Calculated properties

The 197Au Mössbauer spectrum of BaLaAuTe3 in Pnma was studied in r2SCAN+rVV10, where its quadrupolar splitting for Au equals 4.60 mm/s, its zz component of the Au electric-field-gradient tensor in its principal axis system equals 43.2 ×10²¹ V/m² and its EFG asymmetry parameter η at the Au site equals 0.12.

Within DFT (r2SCAN), the 197Au Mössbauer spectrum of Sc4AuS2 in #63 is found to have a quadrupolar splitting for Au of -2.48 mm/s, a zz component of the Au electric-field-gradient tensor in its principal axis system of -21.0 ×10²¹ V/m² and an EFG asymmetry parameter η at the Au site of 0.85.

The 197Au Mössbauer spectrum of NiAuIn2 in #164 was studied in DFT (r2SCAN), where its quadrupolar splitting for Au equals -4.05 mm/s, its zz component of the Au electric-field-gradient tensor in its principal axis system equals -38.1 ×10²¹ V/m² and its EFG asymmetry parameter η at the Au site equals 0.00.

Within DFT (r2SCAN), the 193Ir Mössbauer spectrum of Ti2IrZn in #123 is found to have a quadrupolar splitting for Ir of 2.46 mm/s, a zz component of the Ir electric-field-gradient tensor in its principal axis system of 16.0 ×10²¹ V/m² and an EFG asymmetry parameter η at the Ir site of 0.00.

Within DFT (r2SCAN), the 197Au Mössbauer spectrum of Sc4AuCSb in #63 is found to have a quadrupolar splitting for Au of 4.16 mm/s, a zz component of the Au electric-field-gradient tensor in its principal axis system of 38.3 ×10²¹ V/m² and an EFG asymmetry parameter η at the Au site of 0.39.

The 197Au Mössbauer spectrum of AgAu4 in #87 was studied in DFT (r2SCAN), where its quadrupolar splitting for Au equals -0.20 mm/s, its zz component of the Au electric-field-gradient tensor in its principal axis system equals -1.66 ×10²¹ V/m² and its EFG asymmetry parameter η at the Au site equals 0.97.

Within DFT (r2SCAN), the 197Au Mössbauer spectrum of Nb5Au4Si4 in I4/m is found to have a quadrupolar splitting for Au of -0.87 mm/s, a zz component of the Au electric-field-gradient tensor in its principal axis system of -8.23 ×10²¹ V/m² and an EFG asymmetry parameter η at the Au site of 0.04.

The 197Au Mössbauer spectrum of V6CoAu in #200 was studied in DFT (r2SCAN), where its quadrupolar splitting for Au equals 0.00 mm/s, its zz component of the Au electric-field-gradient tensor in its principal axis system equals -0.031 ×10²¹ V/m² and its EFG asymmetry parameter η at the Au site equals 0.00.

Within DFT (r2SCAN), the 197Au Mössbauer spectrum of Sc5Mg2Pd2Au in #127 is found to have a quadrupolar splitting for Au of 1.38 mm/s, a zz component of the Au electric-field-gradient tensor in its principal axis system of 13.0 ×10²¹ V/m² and an EFG asymmetry parameter η at the Au site of 0.00.

Within DFT (r2SCAN), the 197Au Mössbauer spectrum of Mn2PdAu2 in #12 is found to have a quadrupolar splitting for Au of -1.08 mm/s, a zz component of the Au electric-field-gradient tensor in its principal axis system of -10.2 ×10²¹ V/m² and an EFG asymmetry parameter η at the Au site of 0.07.

The 197Au Mössbauer spectrum of AuNb(PO4)2 in C2/m was studied in DFT (r2SCAN), where its quadrupolar splitting for Au equals -3.34 mm/s, its zz component of the Au electric-field-gradient tensor in its principal axis system equals -31.4 ×10²¹ V/m² and its EFG asymmetry parameter η at the Au site equals 0.16.

The 197Au Mössbauer spectrum of Pd5AuP in P4/mmm was studied in DFT (r2SCAN), where its quadrupolar splitting for Au equals 0.73 mm/s, its zz component of the Au electric-field-gradient tensor in its principal axis system equals 6.86 ×10²¹ V/m² and its EFG asymmetry parameter η at the Au site equals 0.00.

The 193Ir Mössbauer spectrum of Rh5IrZn6 in #65 was studied in DFT (r2SCAN), where its quadrupolar splitting for Ir equals 0.14 mm/s.

Within r2SCAN+rVV10, the 197Au Mössbauer spectrum of RbAu2SbSe4 in I222 is found to have a quadrupolar splitting for Au of -4.52 mm/s, a zz component of the Au electric-field-gradient tensor in its principal axis system of -42.3 ×10²¹ V/m² and an EFG asymmetry parameter η at the Au site of 0.23.

The 193Ir Mössbauer spectrum of VNi2Ir2 in #12 was studied in DFT (r2SCAN), where its quadrupolar splitting for Ir equals -0.99 mm/s, its zz component of the Ir electric-field-gradient tensor in its principal axis system equals -6.16 ×10²¹ V/m² and its EFG asymmetry parameter η at the Ir site equals 0.50.

Within r2SCAN+rVV10, the 193Ir Mössbauer spectrum of IrS4 in #14 is found to have a quadrupolar splitting for Ir of -1.92 mm/s, a zz component of the Ir electric-field-gradient tensor in its principal axis system of -11.5 ×10²¹ V/m² and an EFG asymmetry parameter η at the Ir site of 0.70.

The 197Au Mössbauer spectrum of Sr3AuZn in #59 was studied in DFT (r2SCAN), where its quadrupolar splitting for Au equals 1.60 mm/s, its zz component of the Au electric-field-gradient tensor in its principal axis system equals 14.3 ×10²¹ V/m² and its EFG asymmetry parameter η at the Au site equals 0.57.

Within DFT (r2SCAN), the 193Ir Mössbauer spectrum of Ni3IrGe4 in #6 is found to have a quadrupolar splitting for Ir of 2.03 mm/s, a zz component of the Ir electric-field-gradient tensor in its principal axis system of 12.8 ×10²¹ V/m² and an EFG asymmetry parameter η at the Ir site of 0.45.

The 197Au Mössbauer spectrum of Sr3Au2Ga4 in C2/m was studied in DFT (r2SCAN), where its quadrupolar splitting for Au equals 4.13 mm/s, its zz component of the Au electric-field-gradient tensor in its principal axis system equals 38.2 ×10²¹ V/m² and its EFG asymmetry parameter η at the Au site equals 0.35.

Within DFT (r2SCAN), the 193Ir Mössbauer spectrum of Ca4IrPt in #15 is found to have a quadrupolar splitting for Ir of -4.73 mm/s, a zz component of the Ir electric-field-gradient tensor in its principal axis system of -30.4 ×10²¹ V/m² and an EFG asymmetry parameter η at the Ir site of 0.21.

The 197Au Mössbauer spectrum of Ca2PdAuAs2 in #187 was studied in DFT (r2SCAN), where its quadrupolar splitting for Au equals 3.85 mm/s, its zz component of the Au electric-field-gradient tensor in its principal axis system equals 36.3 ×10²¹ V/m² and its EFG asymmetry parameter η at the Au site equals 0.00.

The 193Ir Mössbauer spectrum of Y2IrGe2 in #12 was studied in DFT (r2SCAN), where its quadrupolar splitting for Ir equals 3.59 mm/s, its zz component of the Ir electric-field-gradient tensor in its principal axis system equals 22.8 ×10²¹ V/m² and its EFG asymmetry parameter η at the Ir site equals 0.35.

The 193Ir Mössbauer spectrum of Zr4IrN2 in #63 was studied in DFT (r2SCAN), where its quadrupolar splitting for Ir equals 5.67 mm/s, its zz component of the Ir electric-field-gradient tensor in its principal axis system equals 35.1 ×10²¹ V/m² and its EFG asymmetry parameter η at the Ir site equals 0.54.

Within DFT (r2SCAN), the 197Au Mössbauer spectrum of CaAuGa in #44 is found to have a quadrupolar splitting for Au of 3.11 mm/s, a zz component of the Au electric-field-gradient tensor in its principal axis system of 29.1 ×10²¹ V/m² and an EFG asymmetry parameter η at the Au site of 0.23.